## Ta substituting for Al at the Σ5 (310)[001] symmetric tilt grain boundary in θ-CuAl2, 1.1 solute atoms per nm²
RPBE results
remark: not checked against measurements; may include another fault beside the boundary
E_seg (best site, relative to the matching site in bulk CuAl2, negative if bound): -0.30 eV